Calculations on VLaN₃ (P1, No. 1) with AMSET without the carriers' screening of phonons (r2SCAN's bands fitted to HSE06's, with spin-orbit coupling) yield a POP share of the total electron scattering rate at 900 K (pure crystal) of 90 %, an AMSET peak σS² along the most favourable axis divided by σS² along the least favourable axis at equal n-type doping and 900 K of 9.1, a peak n-type thermoelectric power factor S²σ at 900 K along the most favorable axis, from AMSET of 15.6 μW/(cm K²), an n-type electrical conductivity from AMSET at a carrier density of 10¹⁹ cm⁻³ and T = 900 K of 3 S/cm and a μe (n = 10¹⁹ cm⁻³, 900 K, AMSET) of 2 cm² V⁻¹ s⁻¹.
Calculations on the (1 2 3) Ru₆Zr₅Mg surface (Immm, No. 71) with r²SCAN yield a WF of 4.2 eV.
With phonons alone in r2SCAN, at 300 K, we obtain for CaPd5Ge (P4/mmm) an electron mean free path λ at 300 K (r2SCAN) of 25.5 nm.
With r²SCAN, we obtain for ZnThAsN (R3̄m, No. 166) an atomic volume of 19 Å³ per atom.
Calculations on InAsSe (Pnma, No. 62) with r²SCAN yield a computed Kane energy at the minimum direct band gap of 1.55 eV.
Calculations on ilmenite-type CuVO3 (R-3) with r2SCAN+U+rVV10 yield an atomic volume of 10 Å³ per atom.
With r2SCAN+rVV10, we obtain for antifluorite rubidium oxide a computed bandgap energy of 1.8 eV.
With r²SCAN, we obtain for Y2FeCo2 (Cmce) a net magnetic moment μ of 0.0 μB/atom.
Calculations on tetraarsenic triselenide (Pnma, No. 62) with HSE06 yield a computed minimum vertical gap between the valence and conduction bands of 2.11 eV.
With r²SCAN, we obtain for Zn₃PtSrGe (P6̄m2, No. 187) a degree of current spin polarization (negative when minority-spin dominated) of 0.00 %, a minimum plasma frequency over all directions of 3.94 eV, a highest Drude plasma frequency along any direction of 5.81 eV, a resistivity × mean free path (ρλ) of 15.9 10⁻¹⁶ Ω m², a (ρλ)_min (best transport axis) of 11.2 10⁻¹⁶ Ω m² and a resistivity scaling figure of merit ρ0 × λ (worst axis) of 20.1 10⁻¹⁶ Ω m².
With r²SCAN, we obtain for Ca3VN3 (Cmcm) a r2SCAN electronic dielectric constant of 7.39.
Calculations on indium gallium zinc oxide (R3m, No. 160) with DD-RSH-CAM with spin-orbit coupling yield a computed DD-RSH-CAM Eg(min. direct) − Eg(fundamental) of 0.00 eV.